formula	symmetry	theory	enthalpy of formation [eV per atom]
lead mercury sulfide Pb$_4$HgS$_5$	Amm2	r2SCAN+rVV10	-0.57
Li5Pt2	R-3m	r²SCAN	-0.47